Computed values

VW₃ (P4/mmm) was studied in DFT-PBEsol, where its c-axis Drude plasma frequency equals 6.853 eV, its direction-averaged ρλ equals 9.724 10⁻¹⁶ Ω m², its ρλ figure of merit for basal-plane transport equals 9.902 10⁻¹⁶ Ω m², its ρλ figure of merit for c-axis transport equals 9.385 10⁻¹⁶ Ω m², its relative total energy (Fm-3m phase taken as zero) equals 11.11 meV per atom and its polycrystalline Poisson's ratio ν (Hill average) equals 0.304. MoCuNi₂ (I4/mmm) (constrained to the MoPtNi₂ lattice) was studied in DFT (r2SCAN) (remark: doubtful), where its c-axis Drude plasma frequency equals 2.598 eV. ZrNbSe₄ (I-4m2) (uniaxial strain ε = -0.5% along [001]) was studied in DFT (r2SCAN) (remark: doubtful), where its c-axis Drude plasma frequency equals 1.670 eV. Within DFT-PBEsol, Sr₂NiCuAs₂ (P-6m2) (remark: doubtful) is found to have a c-axis Drude plasma frequency of 0.567 eV. In2GaTe3 (P-3m1) (-2% biaxial strain in the (0001) plane) was studied in DFT-PBEsol (remark: doubtful), where its c-axis Drude plasma frequency equals 6.320 eV and its strain energy per atom equals 4.162 meV per atom. SrAuSn₃ (I4mm) was studied in DFT-PBEsol (remark: doubtful), where its c-axis Drude plasma frequency equals 2.263 eV. AgScZr₂ (Pmm2) was studied in DFT-PBEsol, where its c-axis Drude plasma frequency equals 3.256 eV, its direction-averaged ρλ equals 12.56 10⁻¹⁶ Ω m², its ρλ figure of merit for basal-plane transport equals 11.34 10⁻¹⁶ Ω m², its ρλ figure of merit for c-axis transport equals 16.01 10⁻¹⁶ Ω m², its polycrystalline Poisson's ratio ν (Hill average) equals 0.321 and its isotropic aggregate V_P equals 4.595 km/s. Within DFT-PBEsol, strontium disilicide (R-3m) (remark: doubtful) is found to have a c-axis Drude plasma frequency of 2.386 eV. Within DFT (r2SCAN), SrMgGa₂ (R3m) (remark: doubtful) is found to have a c-axis Drude plasma frequency of 4.442 eV. Within DFT (r2SCAN), Y₅Ag (P4/mmm) (remark: doubtful) is found to have a c-axis Drude plasma frequency of 2.226 eV. Within DFT (r2SCAN), La₂AgCd₃ (P-6m2) (constrained to the La₂AgIn₃ lattice) (remark: doubtful) is found to have a c-axis Drude plasma frequency of 3.670 eV and a ρλ figure of merit for c-axis transport of 13.15 10⁻¹⁶ Ω m². Within DFT-PBEsol, Y₂ZnAl (P4/mmm) is found to have a c-axis Drude plasma frequency of 3.136 eV, a direction-averaged ρλ of 19.63 10⁻¹⁶ Ω m², a ρλ figure of merit for basal-plane transport of 17.93 10⁻¹⁶ Ω m², a ρλ figure of merit for c-axis transport of 24.23 10⁻¹⁶ Ω m², a relative total energy (Fm-3m phase taken as zero) of -4.89 meV per atom and a polycrystalline Poisson's ratio ν (Hill average) of 0.248. Within DFT-PBEsol, TaAgAl2 (P4/mmm) (remark: doubtful) is found to have a c-axis Drude plasma frequency of 4.144 eV. Ta2AuAl (I4/mmm) was studied in SOGGA (remark: doubtful), where its c-axis Drude plasma frequency equals 3.907 eV. Ba2CuZnGa2 (P-6m2) was studied in DFT-PBEsol (remark: doubtful), where its c-axis Drude plasma frequency equals 2.849 eV and its ρλ figure of merit for c-axis transport equals 18.08 10⁻¹⁶ Ω m².